Computed values

orthorhombic Co1 Cu1 F4 (#65), superlattice, 1/1 stacking
functional: r2SCAN meta-GGA
Co–neighbour distance averaged over the 6 closest atoms: 2.026 Å